{"compound": "Sc2Zr3", "space_group": "R-3m, rhombohedral", "method": "r2SCAN", "unscreened plasma frequency [eV]": 3.41, "√⟨v_F²⟩ [×10⁵ m/s]": 2.79, "product of resistivity and mean free path [×10⁻¹⁶ Ω m²]": 12.3, "ωp,min [eV]": 2.71, "plasma frequency along the direction where it is highest [eV]": 3.72, "ρλ along the most favorable axis [×10⁻¹⁶ Ω m²]": 10.5}
{"compound": "HfZrMoRh", "space_group": "P4mm, tetragonal", "method": "r2SCAN", "unscreened plasma frequency [eV]": 4.38, "√⟨v_F²⟩ [×10⁵ m/s]": 4.00, "product of resistivity and mean free path [×10⁻¹⁶ Ω m²]": 11.8, "ωp,min [eV]": 4.10, "plasma frequency along the direction where it is highest [eV]": 4.52, "ρλ along the most favorable axis [×10⁻¹⁶ Ω m²]": 10.9}
{"compound": "LaPd9Sn2", "space_group": "P4/mmm", "method": "r2SCAN", "unscreened plasma frequency [eV]": 2.80, "√⟨v_F²⟩ [×10⁵ m/s]": 5.15, "product of resistivity and mean free path [×10⁻¹⁶ Ω m²]": 33.5, "ωp,min [eV]": 2.34, "plasma frequency along the direction where it is highest [eV]": 3.00, "ρλ along the most favorable axis [×10⁻¹⁶ Ω m²]": 30.0}
{"compound": "Sr3Ni2As3", "space_group": "Cmcm, orthorhombic", "method": "r2SCAN", "unscreened plasma frequency [eV]": 1.79, "√⟨v_F²⟩ [×10⁵ m/s]": 2.90, "product of resistivity and mean free path [×10⁻¹⁶ Ω m²]": 51.5, "ωp,min [eV]": 0.70, "plasma frequency along the direction where it is highest [eV]": 2.90, "ρλ along the most favorable axis [×10⁻¹⁶ Ω m²]": 22.2}
{"compound": "Mg5AgAu2In2", "space_group": "P4/mbm, tetragonal", "method": "r2SCAN", "unscreened plasma frequency [eV]": 5.83, "√⟨v_F²⟩ [×10⁵ m/s]": 9.17, "product of resistivity and mean free path [×10⁻¹⁶ Ω m²]": 14.3, "ωp,min [eV]": 5.61, "plasma frequency along the direction where it is highest [eV]": 6.23, "ρλ along the most favorable axis [×10⁻¹⁶ Ω m²]": 11.9}
{"compound": "Sc6PdGa2", "space_group": "Immm, orthorhombic", "method": "r2SCAN", "unscreened plasma frequency [eV]": 1.74, "√⟨v_F²⟩ [×10⁵ m/s]": 2.04, "product of resistivity and mean free path [×10⁻¹⁶ Ω m²]": 38.0, "ωp,min [eV]": 1.07, "plasma frequency along the direction where it is highest [eV]": 2.44, "ρλ along the most favorable axis [×10⁻¹⁶ Ω m²]": 24.0}
{"compound": "BiSnSe3", "space_group": "P21/m", "method": "r2SCAN+rVV10", "unscreened plasma frequency [eV]": 2.11, "√⟨v_F²⟩ [×10⁵ m/s]": 3.92, "product of resistivity and mean free path [×10⁻¹⁶ Ω m²]": 46.1, "ωp,min [eV]": 1.28, "plasma frequency along the direction where it is highest [eV]": 2.65, "ρλ along the most favorable axis [×10⁻¹⁶ Ω m²]": 29.7}
{"compound": "In5Bi3", "space_group": "Cmmm", "method": "r2SCAN+rVV10", "unscreened plasma frequency [eV]": 6.90, "√⟨v_F²⟩ [×10⁵ m/s]": 10.0, "product of resistivity and mean free path [×10⁻¹⁶ Ω m²]": 11.1, "ωp,min [eV]": 6.14, "plasma frequency along the direction where it is highest [eV]": 7.43, "ρλ along the most favorable axis [×10⁻¹⁶ Ω m²]": 9.46}
{"compound": "HfZn", "space_group": "Pm-3m", "method": "r2SCAN", "unscreened plasma frequency [eV]": 2.80, "√⟨v_F²⟩ [×10⁵ m/s]": 4.77, "product of resistivity and mean free path [×10⁻¹⁶ Ω m²]": 31.2}
{"compound": "Hf2MoAl", "space_group": "P4/mmm, tetragonal", "method": "r2SCAN", "unscreened plasma frequency [eV]": 4.31, "√⟨v_F²⟩ [×10⁵ m/s]": 4.88, "product of resistivity and mean free path [×10⁻¹⁶ Ω m²]": 13.7, "ωp,min [eV]": 3.67, "plasma frequency along the direction where it is highest [eV]": 5.36, "ρλ along the most favorable axis [×10⁻¹⁶ Ω m²]": 9.06}
{"compound": "La8CoAu2", "space_group": "C2/m, monoclinic", "method": "r2SCAN", "unscreened plasma frequency [eV]": 1.98, "√⟨v_F²⟩ [×10⁵ m/s]": 2.23, "product of resistivity and mean free path [×10⁻¹⁶ Ω m²]": 30.4, "ωp,min [eV]": 1.83, "plasma frequency along the direction where it is highest [eV]": 2.17, "ρλ along the most favorable axis [×10⁻¹⁶ Ω m²]": 26.9}
{"compound": "Y2MgSi2", "space_group": "P4/mbm", "method": "r2SCAN", "unscreened plasma frequency [eV]": 2.64, "√⟨v_F²⟩ [×10⁵ m/s]": 4.51, "product of resistivity and mean free path [×10⁻¹⁶ Ω m²]": 33.3, "ωp,min [eV]": 2.29, "plasma frequency along the direction where it is highest [eV]": 3.23, "ρλ along the most favorable axis [×10⁻¹⁶ Ω m²]": 21.4}
{"compound": "Ba3Ag3Al", "space_group": "C2/m, monoclinic", "method": "r2SCAN", "unscreened plasma frequency [eV]": 2.22, "√⟨v_F²⟩ [×10⁵ m/s]": 3.08, "product of resistivity and mean free path [×10⁻¹⁶ Ω m²]": 33.4, "ωp,min [eV]": 1.61, "plasma frequency along the direction where it is highest [eV]": 2.63, "ρλ along the most favorable axis [×10⁻¹⁶ Ω m²]": 26.6}
{"compound": "Mg2Pt4Cu2B", "space_group": "I4/mmm, tetragonal", "method": "r2SCAN", "unscreened plasma frequency [eV]": 5.06, "√⟨v_F²⟩ [×10⁵ m/s]": 7.85, "product of resistivity and mean free path [×10⁻¹⁶ Ω m²]": 15.8, "ωp,min [eV]": 4.86, "plasma frequency along the direction where it is highest [eV]": 5.44, "ρλ along the most favorable axis [×10⁻¹⁶ Ω m²]": 13.3}
{"compound": "Hf2Zn", "space_group": "I4/mcm, tetragonal", "method": "r2SCAN", "unscreened plasma frequency [eV]": 3.18, "√⟨v_F²⟩ [×10⁵ m/s]": 3.21, "product of resistivity and mean free path [×10⁻¹⁶ Ω m²]": 17.4, "ωp,min [eV]": 2.88, "plasma frequency along the direction where it is highest [eV]": 3.70, "ρλ along the most favorable axis [×10⁻¹⁶ Ω m²]": 14.1}
{"compound": "HfZr3Al8", "space_group": "P3m1", "method": "r2SCAN", "unscreened plasma frequency [eV]": 1.95, "√⟨v_F²⟩ [×10⁵ m/s]": 2.76, "product of resistivity and mean free path [×10⁻¹⁶ Ω m²]": 42.1, "ωp,min [eV]": 1.89, "plasma frequency along the direction where it is highest [eV]": 2.08, "ρλ along the most favorable axis [×10⁻¹⁶ Ω m²]": 41.5}
{"compound": "Ag2Au3Ga", "space_group": "C2/c, monoclinic", "method": "r2SCAN", "unscreened plasma frequency [eV]": 6.68, "√⟨v_F²⟩ [×10⁵ m/s]": 10.5, "product of resistivity and mean free path [×10⁻¹⁶ Ω m²]": 12.2, "ωp,min [eV]": 6.53, "plasma frequency along the direction where it is highest [eV]": 6.92, "ρλ along the most favorable axis [×10⁻¹⁶ Ω m²]": 11.6}
{"compound": "Y6Cu5Al", "space_group": "Cmmm, orthorhombic", "method": "r2SCAN", "unscreened plasma frequency [eV]": 3.29, "√⟨v_F²⟩ [×10⁵ m/s]": 4.01, "product of resistivity and mean free path [×10⁻¹⁶ Ω m²]": 19.1, "ωp,min [eV]": 3.15, "plasma frequency along the direction where it is highest [eV]": 3.37, "ρλ along the most favorable axis [×10⁻¹⁶ Ω m²]": 18.4}
{"compound": "LaMg2Bi3", "space_group": "Pmc21, orthorhombic", "method": "r2SCAN+rVV10", "unscreened plasma frequency [eV]": 1.03, "√⟨v_F²⟩ [×10⁵ m/s]": 3.31, "product of resistivity and mean free path [×10⁻¹⁶ Ω m²]": 170, "ωp,min [eV]": 0.75, "plasma frequency along the direction where it is highest [eV]": 1.39, "ρλ along the most favorable axis [×10⁻¹⁶ Ω m²]": 106}
{"compound": "PtAuSb", "space_group": "C2/m, monoclinic", "method": "r2SCAN", "unscreened plasma frequency [eV]": 5.33, "√⟨v_F²⟩ [×10⁵ m/s]": 8.50, "product of resistivity and mean free path [×10⁻¹⁶ Ω m²]": 15.4, "ωp,min [eV]": 4.55, "plasma frequency along the direction where it is highest [eV]": 6.11, "ρλ along the most favorable axis [×10⁻¹⁶ Ω m²]": 12.1}
{"compound": "Sc3Ni4Ge2Si2", "space_group": "Immm, orthorhombic", "method": "r2SCAN", "unscreened plasma frequency [eV]": 2.70, "√⟨v_F²⟩ [×10⁵ m/s]": 3.14, "product of resistivity and mean free path [×10⁻¹⁶ Ω m²]": 23.3, "ωp,min [eV]": 2.09, "plasma frequency along the direction where it is highest [eV]": 3.40, "ρλ along the most favorable axis [×10⁻¹⁶ Ω m²]": 16.5}
{"compound": "ZrTi2Si", "space_group": "Cmcm, orthorhombic", "method": "r2SCAN", "unscreened plasma frequency [eV]": 3.16, "√⟨v_F²⟩ [×10⁵ m/s]": 2.72, "product of resistivity and mean free path [×10⁻¹⁶ Ω m²]": 14.0, "ωp,min [eV]": 1.99, "plasma frequency along the direction where it is highest [eV]": 3.95, "ρλ along the most favorable axis [×10⁻¹⁶ Ω m²]": 8.86}
{"compound": "Sr3Zn2Si2", "space_group": "C2/m, monoclinic", "method": "r2SCAN", "unscreened plasma frequency [eV]": 2.42, "√⟨v_F²⟩ [×10⁵ m/s]": 3.35, "product of resistivity and mean free path [×10⁻¹⁶ Ω m²]": 31.3, "ωp,min [eV]": 1.90, "plasma frequency along the direction where it is highest [eV]": 2.76, "ρλ along the most favorable axis [×10⁻¹⁶ Ω m²]": 22.9}
{"compound": "CsCuScS3", "space_group": "Cmcm", "method": "r2SCAN", "unscreened plasma frequency [eV]": 1.65, "√⟨v_F²⟩ [×10⁵ m/s]": 2.27, "product of resistivity and mean free path [×10⁻¹⁶ Ω m²]": 45.4, "ωp,min [eV]": 0.12, "plasma frequency along the direction where it is highest [eV]": 2.30, "ρλ along the most favorable axis [×10⁻¹⁶ Ω m²]": 22.5}